Calculations on the dissociative attachment process e + SiHFBrI → F + SiHBrI⁻ in the gas phase with r²SCAN-D4//ωB97X-D3(BJ) (remark: not checked against measurements) yield a thermochemical threshold at 0 K of 3.76 eV.
Calculations on HCl adsorbed on Si-CH3-terminated a-SiO2 (4.1 Si-CH3 nm⁻²) (coverage 0.69 per nm², intact) with r²SCAN+rVV10 (remark: not checked against measurements; one small patch, and a learned potential made the glass) yield an adsorption energy E_ads (negative = exothermic) of -0.37 eV.
Calculations on [MoO3(C6H4NO2)(H2O)]⁻(aq) (octahedral, singlet, ligand bound by 1 carboxyl O and 1 ring N; ligand, in any protonation state: picolinate) with ωB97M-V/SMD//B3LYP-D4 with 12 explicit outer waters yield a total IAO charge on the outer water molecules of -0.24 e.
With rev-vdW-DF2, we obtain for CH2OH* → HCHO* + H* on Hf/N-terminated HfN(100) (remark: the program warned about an electronic state) an O-H bond length in the transition state (breaking bond) of 1.28 angstrom, an imaginary frequency of the transition state (magnitude, rigid slab) of 1013 cm-1, a net adsorbate charge at the transition state from Bader analysis of -0.72 e and a zero-point energy correction to the forward activation energy of -0.11 eV.
With optB88-vdW//rev-vdW-DF2, we obtain for atomic H adsorbed on Ru(0001) precovered with 0.6 cymene per nm² (1.59 nm² cell, cymene: p-cymene) (remark: the same calculation in rev-vdW-DF2 missed its lab check on clean surfaces) a H2(g)-referenced formation energy of -0.50 eV.
With r²SCAN ΔSCF, we obtain for a vanadium-on-titanium substitution in anatase (titanium dioxide) (charge +1, atom: Ti with 6 O at 1.91 to 2.09 Å, 3.0 Å from the defect) (remark: such values missed their lab check, which had only other elements) a Ti 2p BE shift vs. pristine crystal of 0.09 eV, an initial-state Ti 2p binding-energy shift with respect to the pristine crystal of 0.12 eV and a screening contribution to the Ti 2p binding-energy shift with respect to the pristine crystal of -0.03 eV.
Calculations on tetragonal (P42/nmc) Hf0.5Zr0.5O2 with Ga on 12.5% of the cation sites and compensating vacancies on 3.12% of the O sites (stress-free, one quasi-random Hf14Zr14Ga4O62 cell) with r²SCAN+rVV10 (remark: this method missed its lab check; the tetragonal cell is distorted, and is tetragonal only on average) yield a tr(ε^S)/3 (static, relative) of 29.8, an ε_min^S (static, smallest principal value) of 23.7, an intermediate principal component of the static permittivity tensor (clamped) of 28.5 and a maximum principal value of the clamped static dielectric tensor (constant strain) of 37.2.
With DLPNO-CCSD(T)/CBS//B3LYP-D4 plus ωB97M-V/SMD solvation with no outer waters, we obtain for the displacement of 2 H2O from [Zn(H2O)6]²⁺(aq) by C3H6NO2⁻(aq) to form [Zn(C3H6NO2)(H2O)4]⁺(aq) (ligand, in any protonation state: L-alaninate) (remark: the same calculation in ωB97M-V/SMD missed its lab check; the method's mean absolute error on like measurements is 9.5 log units) a log10 of the association constant at 25 °C of 13.8.
Calculations on Ru(chd)(CO) adsorbed on Al-terminated RuAl(100) (chd: 1,3-cyclohexadiene) with rev-vdW-DF2 (remark: this method missed its lab check) yield a formation energy relative to Ru(s), CH4(g), H2O(g) and H2(g) of 6.13 eV.
With r²SCAN, we obtain for an O atom (bonded to 2 In and 2 Zn at 1.96 to 2.51 Å) in amorphous In-Ga-Zn oxide (In:Ga:Zn = 2:1:3) (defect-free, quenched sample 2) (remark: such values missed their lab check; a learned potential made the glass; the sign means little, as η is near 1) an electric quadrupole coupling constant C_Q of the O-17 nucleus of 3.10 MHz and a ηQ of 0.99.
Calculations on CuPtAsS2 in Cmc21 (r2SCAN structure, axes a < c < b) with r²SCAN with spin–orbit coupling (remark: its Fermi surface is small, so slight doping could change this greatly; it has a gap, or nearly one, in some functional, so may be no metal) yield a Sharvin conductance per unit area through the (111) plane of 0.0170 ×10¹⁵ S/m².
With ωB97M-V//ωB97X-D3(BJ), we obtain for gaseous Ga(NHMe) (name: (methylamido)gallium) (remark: not checked against measurements) an IE_ad of 7.80 eV.